Simulation summary

According to r2SCAN meta-GGA, an O atom (bonded to 1 In, 1 Ga and 2 Zn; 3.05 Å from the defect) at interstitial H (charge -1; as H on metal; nearest metals Zn at 1.7 Å, In at 1.9 Å, Zn at 2.9 Å, In at 2.9 Å and In at 3.4 Å) in a-InGaZnO$_{4}$ (low density, 5.53 g/cc) (remark: such values missed their lab check; a learned potential made the glass; usually not the lowest form at this charge) has a ¹⁷O QCC (C_Q) of -3.33 MHz and a quadrupole asymmetry parameter η of 0.68.